Calculated properties

Na2CdCl4 (space group Cmmm) | DFT (r2SCAN) | formation energy from the elements: -1.8 eV atom⁻¹
TiMoSi (space group P-62m) | PET-OMat-S (machine-learned potential) | formation energy from the elements: -0.6 eV atom⁻¹
AgTl3P2Se2 (space group P-4m2) | r2SCAN+D3(BJ) (remark: doubtful: it includes the strain energy of another functional's geometry) | formation energy from the elements: 0.0 eV atom⁻¹
Sn2SeS3 (space group R-3m) | PET-OMAD-S (machine-learned potential) | formation energy from the elements: -0.4 eV atom⁻¹
VRe (space group Pm-3m) | DFT (PBEsol) | formation energy from the elements: -0.4 eV atom⁻¹
Cd3SnTe4 (space group I-42m) | PET-OMat-S (machine-learned potential) | formation energy from the elements: -0.3 eV atom⁻¹
V2Nb4C3 (space group P-3m1) | r2SCAN+SOC | formation energy from the elements: -0.6 eV atom⁻¹
WFe4 (space group I4/mmm) | PET-OMat-S (machine-learned potential) | formation energy from the elements: 0.0 eV atom⁻¹
WNbC2 (space group P31m) | r2SCAN+SOC | formation energy from the elements: -0.1 eV atom⁻¹
Li2PbF6 (space group P-31m) | mBEEF (remark: doubtful: it includes the strain energy of another functional's geometry) | formation energy from the elements: -2.6 eV atom⁻¹
BaNiIn (space group P-6m2) | r2SCAN+rVV10 | formation energy from the elements: -0.2 eV atom⁻¹
Na5H4F (space group R-3m) | DFT (r2SCAN) | formation energy from the elements: -0.8 eV atom⁻¹
Zr3Si3N8 (space group R-3m) | vdW-DF3-opt2 | formation energy from the elements: -1.2 eV atom⁻¹
HfZrTiN2 (space group R3m) | DFT (PBEsol) | formation energy from the elements: -1.6 eV atom⁻¹
CsYS2 (space group P63/mmc) | hybrid DFT (HSE06) (remark: doubtful: it includes the strain energy of another functional's geometry) | formation energy from the elements: -2.0 eV atom⁻¹
In6AlP6Sb (space group R3m) | hybrid DFT (HSE06) | formation energy from the elements: -0.3 eV atom⁻¹
SnSi4C5 (space group P3m1) | PET-MAD-S 1.6 (machine-learned potential) | formation energy from the elements: 0.0 eV atom⁻¹
TaRu2 (space group I4/mmm) | hybrid DFT (HSE06) (remark: doubtful: it includes the strain energy of another functional's geometry) | formation energy from the elements: -0.1 eV atom⁻¹
GaAlB2N4 (space group Cm) | SCAN (remark: doubtful: it includes the strain energy of another functional's geometry) | formation energy from the elements: -1.0 eV atom⁻¹
Cs2FeGeTe4 (space group I-42m) | hybrid DFT (HSE06) | formation energy from the elements: -0.7 eV atom⁻¹
Si5Ge3 (space group P-43m) | DFT (r2SCAN) | formation energy from the elements: 0.0 eV atom⁻¹
Sn2GeSi6C (space group Cm) | hybrid DFT (HSE06) | formation energy from the elements: 0.3 eV atom⁻¹
Mo4B2SnGe (space group P-6m2) | PET-MAD-S 1.6 (machine-learned potential) | formation energy from the elements: -0.2 eV atom⁻¹
Mg6In2N (space group Fm-3m) | PET-OMat-S (machine-learned potential) | formation energy from the elements: -0.3 eV atom⁻¹